Simulation summary

Within r²SCAN+SOC, KBaBi (P63/mmc) (remark: doubtful: the gap is so narrow that the bands may be inverted) is found to have an electron effective mass m* of 0.10 m₀.
A sheet of AsS2 (C2) (1 layer) was studied in HISS, where its electron effective mass m* equals 0.80 m₀.
B4As3P (#215) was studied in WC, where its electron effective mass m* equals 0.30 m₀.
Within PBEsol, HfTiNi2GaBi (#43) is found to have an electron effective mass m* of 0.62 m₀.
Within LDA, HfSeH2 (R-3m) is found to have an electron effective mass m* of 0.45 m₀.
Within PBEsol, CsCd2BO3Cl2 (#155) is found to have an electron effective mass m* of 0.52 m₀.
Within rev-vdW-DF2, InLaSe3 (#11) is found to have an electron effective mass m* of 0.19 m₀.
HfP2O6F2 (P-3m1) was studied in MGGAC (remark: doubtful), where its electron effective mass m* equals 1.05 m₀.
ordered Sc2Te1.75Se1.25 (#6) was studied in r2SCAN (remark: doubtful: the gap is so narrow that the bands may be inverted), where its electron effective mass m* equals 0.55 m₀.
Within PBEsol, Na2ThF6 (#162) is found to have an electron effective mass m* of 0.58 m₀.
Within PBEsol+D3(BJ), Mg6Se4TeS (#8) is found to have an electron effective mass m* of 0.20 m₀.
Within MS1, Sn4Ge4Se5Te3 (Pm) is found to have an electron effective mass m* of 0.22 m₀.
K2PdTe2 (Immm) was studied in r2SCAN, where its electron effective mass m* equals 0.40 m₀.
CaZnP (#12) was studied in WC, where its electron effective mass m* equals 0.43 m₀.
Rb2MgZnAu2Te4 (#21) was studied in PBEsol, where its electron effective mass m* equals 0.22 m₀.
Within PBEsol, CaMg2P2O8 (#147) is found to have an electron effective mass m* of 0.50 m₀.